First-principles data

Within DFT-r2SCAN, an In atom (bonded to 6 O; 3.75 Å from the defect) at interstitial H (charge -1; as a hydroxyl; nearest metals Zn at 2.3 Å, Zn at 2.4 Å, Ga at 2.5 Å, In at 2.7 Å and In at 3.0 Å) in amorphous In-Ga-Zn oxide (In:Ga:Zn = 1:2:1) (remark: not checked against measurements; a learned potential made the glass; metals trap two of the electrons, and in HSE06 such forms are almost never as stable as charge +1; without the cell's charged background, about 0.2 eV higher per unit of positive charge; with the core hole its sign may differ) is found to have an In 1s binding energy shift in the initial-state approximation, relative to the In mean in the pristine film of -0.06 eV and an initial-state In 1s core-level binding energy shift relative to the same atom in the defect-free structure of 0.00 eV.
An In atom (bonded to 5 O; to 6 O without the defect; 2.96 Å from the defect) at an O vacancy holding two H (charge 0; as two H on metals; the missing O was bonded to 2 In, 1 Ga and 1 Zn; nearest metals Ga at 1.7 Å, Zn at 2.1 Å, In at 2.5 Å, In at 2.8 Å and Ga at 2.9 Å) in reduced-density amorphous InGaZnO₄ (ρ = 5.53 g cm⁻³) was studied in DFT-r2SCAN (remark: not checked against measurements; a learned potential made the glass; with the core hole its sign may differ), where its In 1s binding energy shift in the initial-state approximation, relative to the In mean in the pristine film equals 0.20 eV and its initial-state In 1s core-level binding energy shift relative to the same atom in the defect-free structure equals 0.06 eV.
An In atom (with a share of the trapped electrons; neighbours O at 2.09, 2.13, 2.22 and 2.39 Å; nearest metal Zn at 2.88 Å; 4.98 Å from the defect) at interstitial H (charge -1; as a hydroxyl; nearest metals Zn at 2.2 Å, Zn at 2.4 Å, In at 2.6 Å, In at 2.6 Å and In at 2.7 Å) in amorphous ternary oxide containing indium and zinc in a mole ratio of 1 to 1 was studied in DFT-r2SCAN (remark: not checked against measurements; a learned potential made the glass; metals trap two of the electrons, and in HSE06 such forms are almost never as stable as charge +1; includes a lasting rearrangement of the glass; without the cell's charged background, about 0.2 eV higher per unit of positive charge; with the core hole its sign may differ), where its In 1s binding energy shift in the initial-state approximation, relative to the In mean in the pristine film equals 0.25 eV and its initial-state In 1s core-level binding energy shift relative to the same atom in the defect-free structure equals 0.59 eV.
An In atom (bonded to 5 O; 3.52 Å from the defect) at interstitial H (charge +1; as a hydroxyl; nearest metals Ga at 2.4 Å, Zn at 2.5 Å, Ga at 2.5 Å, Ga at 2.8 Å and In at 2.9 Å) in a-InGaZnO (In:Ga:Zn = 2:2:1) was studied in DFT-r2SCAN (remark: not checked against measurements; a learned potential made the glass; includes a lasting rearrangement of the glass; without the cell's charged background, about 0.2 eV higher per unit of positive charge; with the core hole its sign may differ), where its In 1s binding energy shift in the initial-state approximation, relative to the In mean in the pristine film equals 0.19 eV and its initial-state In 1s core-level binding energy shift relative to the same atom in the defect-free structure equals -0.19 eV.
An In atom (bonded to 5 O; 3.18 Å from the defect) at interstitial H (charge +1; as a hydroxyl; nearest metals In at 2.6 Å, In at 2.6 Å, In at 3.0 Å, In at 3.1 Å and In at 3.2 Å) in a-InGaZnO (In:Ga:Zn = 10:1:1) was studied in DFT-r2SCAN (remark: not checked against measurements; a learned potential made the glass; includes a lasting rearrangement of the glass; without the cell's charged background, about 0.2 eV higher per unit of positive charge; with the core hole its sign may differ), where its In 1s binding energy shift in the initial-state approximation, relative to the In mean in the pristine film equals -0.02 eV and its initial-state In 1s core-level binding energy shift relative to the same atom in the defect-free structure equals -0.04 eV.
An In atom (with a share of the trapped electrons; neighbours O at 2.15, 2.17, 2.18, 2.22 and 2.31 Å; nearest metal Ga at 2.84 Å; 2.53 Å from the defect) at an O vacancy holding one H (charge -1; as H on metal; the missing O was bonded to 1 In and 2 Ga; nearest metals Ga at 1.6 Å, Ga at 2.2 Å, In at 2.5 Å, Ga at 2.7 Å and Ga at 3.5 Å) in a-InGaZnO (In:Ga:Zn = 2:3:1) was studied in DFT-r2SCAN (remark: not checked against measurements; a learned potential made the glass; it may ionize in a larger cell; metals trap two of the electrons, and in HSE06 such forms are almost never as stable as charge +1; without the cell's charged background, about 0.2 eV higher per unit of positive charge; with the core hole its sign may differ), where its In 1s binding energy shift in the initial-state approximation, relative to the In mean in the pristine film equals 0.36 eV and its initial-state In 1s core-level binding energy shift relative to the same atom in the defect-free structure equals 0.09 eV.
Within DFT-r2SCAN, an In atom (bonded to 6 O; 3.81 Å from the defect) at an O vacancy holding one H (charge +1; as H on metal; the missing O was bonded to 3 In; nearest metals In at 2.2 Å, In at 2.2 Å, In at 2.3 Å, In at 3.8 Å and In at 3.8 Å) in non-crystalline In₂O₃ (remark: not checked against measurements; a learned potential made the glass; without the cell's charged background, about 0.2 eV higher per unit of positive charge; with the core hole its sign may differ) is found to have an In 1s binding energy shift in the initial-state approximation, relative to the In mean in the pristine film of 0.10 eV and an initial-state In 1s core-level binding energy shift relative to the same atom in the defect-free structure of 0.13 eV.
An In atom (bonded to 5 O; 3.69 Å from the defect) at an O vacancy (charge +2; the missing O was bonded to 1 In and 2 Zn; nearest metals In at 2.4 Å, Zn at 2.4 Å, Zn at 2.7 Å, In at 3.6 Å and In at 3.7 Å) in amorphous ternary oxide containing indium and zinc in a mole ratio of 5 to 1 was studied in DFT-r2SCAN (remark: not checked against measurements; a learned potential made the glass; without the cell's charged background, about 0.2 eV higher per unit of positive charge; with the core hole its sign may differ), where its In 1s binding energy shift in the initial-state approximation, relative to the In mean in the pristine film equals -0.15 eV and its initial-state In 1s core-level binding energy shift relative to the same atom in the defect-free structure equals 0.06 eV.
An In atom (bonded to 6 O; 3.18 Å from the defect) at an O vacancy holding one H (charge -1; as H on metal; the missing O was bonded to 1 In and 3 Zn; nearest metals Zn at 1.5 Å, Zn at 1.7 Å, Zn at 1.8 Å, Zn at 2.6 Å and Zn at 2.9 Å) in amorphous ternary oxide containing indium and zinc in a mole ratio of 1 to 3 was studied in DFT-r2SCAN (remark: not checked against measurements; a learned potential made the glass; metals trap two of the electrons, and in HSE06 such forms are almost never as stable as charge +1; without the cell's charged background, about 0.2 eV higher per unit of positive charge; with the core hole its sign may differ), where its In 1s binding energy shift in the initial-state approximation, relative to the In mean in the pristine film equals -0.21 eV and its initial-state In 1s core-level binding energy shift relative to the same atom in the defect-free structure equals -0.10 eV.
An In atom (with a share of the trapped electrons; neighbours O at 2.07, 2.13, 2.27 and 2.34 Å; nearest metal In at 2.97 Å; 1.72 Å from the defect) at an O vacancy (charge 0; the missing O was bonded to 4 In; nearest metals In at 1.7 Å, In at 2.1 Å, In at 2.2 Å, In at 2.4 Å and Ga at 3.4 Å) in a-InGaZnO (In:Ga:Zn = 3:1:2) was studied in DFT-r2SCAN (remark: not checked against measurements; a learned potential made the glass; includes a lasting rearrangement of the glass; with the core hole its sign may differ), where its In 1s binding energy shift in the initial-state approximation, relative to the In mean in the pristine film equals 0.03 eV and its initial-state In 1s core-level binding energy shift relative to the same atom in the defect-free structure equals 0.23 eV.
Within DFT-r2SCAN, an In atom (bonded to 5 O; 2.98 Å from the defect) at an O vacancy holding two H (charge +2; as one H on metal and a hydroxyl; the missing O was bonded to 1 In and 2 Zn; nearest metals Zn at 1.9 Å, In at 2.2 Å, Zn at 2.4 Å, In at 3.1 Å and Zn at 3.6 Å) in a-InGaZnO (In:Ga:Zn = 2:1:3) (remark: not checked against measurements; a learned potential made the glass; without the cell's charged background, about 0.2 eV higher per unit of positive charge; with the core hole its sign may differ) is found to have an In 1s binding energy shift in the initial-state approximation, relative to the In mean in the pristine film of 0.45 eV and an initial-state In 1s core-level binding energy shift relative to the same atom in the defect-free structure of 0.31 eV.
Within DFT-r2SCAN, an In atom (bonded to 5 O; 3.99 Å from the defect) at an O vacancy (charge +2; the missing O was bonded to 1 In, 1 Ga and 2 Zn; nearest metals In at 2.3 Å, Zn at 2.4 Å, Zn at 2.5 Å, Ga at 3.1 Å and Zn at 3.2 Å) in a-InGaZnO (In:Ga:Zn = 4:1:1) (remark: not checked against measurements; a learned potential made the glass; includes a lasting rearrangement of the glass; without the cell's charged background, about 0.2 eV higher per unit of positive charge; with the core hole its sign may differ) is found to have an In 1s binding energy shift in the initial-state approximation, relative to the In mean in the pristine film of -0.23 eV and an initial-state In 1s core-level binding energy shift relative to the same atom in the defect-free structure of -0.06 eV.
Within DFT-r2SCAN, an In atom (bonded to 5 O; to 6 O without the defect; 2.53 Å from the defect) at an O vacancy holding one H (charge -1; as H on metal; the missing O was bonded to 1 In, 1 Ga and 2 Zn; nearest metals Zn at 1.9 Å, Zn at 1.9 Å, In at 2.5 Å, Ga at 2.9 Å and In at 3.4 Å) in a-InGaZnO (In:Ga:Zn = 1:1:2) (remark: not checked against measurements; a learned potential made the glass; it may ionize in a larger cell; metals trap two of the electrons, and in HSE06 such forms are almost never as stable as charge +1; includes a lasting rearrangement of the glass; without the cell's charged background, about 0.2 eV higher per unit of positive charge; with the core hole its sign may differ) is found to have an In 1s binding energy shift in the initial-state approximation, relative to the In mean in the pristine film of 0.13 eV and an initial-state In 1s core-level binding energy shift relative to the same atom in the defect-free structure of 0.36 eV.
An In atom (bonded to 6 O; 3.31 Å from the defect) at an O vacancy holding two H (charge +2; as one H on metal and a hydroxyl; the missing O was bonded to 3 In; nearest metals In at 1.8 Å, In at 2.2 Å, In at 2.3 Å, In at 3.7 Å and In at 3.7 Å) in amorphous ternary oxide containing indium and gallium in a mole ratio of 3 to 1 was studied in DFT-r2SCAN (remark: not checked against measurements; a learned potential made the glass; without the cell's charged background, about 0.2 eV higher per unit of positive charge; with the core hole its sign may differ), where its In 1s binding energy shift in the initial-state approximation, relative to the In mean in the pristine film equals 0.41 eV and its initial-state In 1s core-level binding energy shift relative to the same atom in the defect-free structure equals 0.13 eV.
An In atom (bonded to 6 O; 3.51 Å from the defect) at an O vacancy holding two H (charge 0; as two H on metals; the missing O was bonded to 1 In, 1 Ga and 2 Zn; nearest metals Zn at 2.0 Å, Zn at 2.0 Å, Ga at 2.5 Å, In at 2.8 Å and Zn at 3.1 Å) in a-InGaZnO (In:Ga:Zn = 2:1:2) was studied in DFT-r2SCAN (remark: not checked against measurements; a learned potential made the glass; includes a lasting rearrangement of the glass; with the core hole its sign may differ), where its In 1s binding energy shift in the initial-state approximation, relative to the In mean in the pristine film equals 0.29 eV and its initial-state In 1s core-level binding energy shift relative to the same atom in the defect-free structure equals 0.32 eV.
Within DFT-r2SCAN, an In atom (neighbours O at 2.08, 2.13, 2.14, 2.16 and 2.62 Å; nearest metal Zn at 3.02 Å; 2.49 Å from the defect) at interstitial H (charge +1; as a hydroxyl; nearest metals Zn at 2.3 Å, Zn at 2.4 Å, Zn at 2.4 Å, In at 2.5 Å and Zn at 2.6 Å) in amorphous In-Ga-Zn oxide (In:Ga:Zn = 1:1:4) (remark: not checked against measurements; a learned potential made the glass; includes a lasting rearrangement of the glass; without the cell's charged background, about 0.2 eV higher per unit of positive charge; with the core hole its sign may differ) is found to have an In 1s binding energy shift in the initial-state approximation, relative to the In mean in the pristine film of 0.73 eV and an initial-state In 1s core-level binding energy shift relative to the same atom in the defect-free structure of 0.32 eV.